Computed values

Q: What does HISS + transition-state theory with a kT/h prefactor give for an As dangling bond (backed by two Ga and one As) near the interface of Al2O3 on As-terminated GaAs(001) (1.2 Å into the GaAs from interface 1, the upper As-terminated (001) face of GaAs against Al2O3, total charge +1, reaction: As-H + H in a bond of the channel → bare As + H2) (remark: one path at one site in one model; a route with other bond changes is lower; the bonds that change differ from those named; an end point may not be fully relaxed; not checked against measurements)?
A: The log10 of the zero-point-corrected forward rate per second (at 125 °C) is -16.7, the log10 of the zero-point-corrected forward rate per second (at 400 °C) is -4.4, the log10 of the zero-point-corrected reverse rate per second (at 125 °C) is 5.4 and the log10 of the zero-point-corrected reverse rate per second (at 400 °C) is 8.7.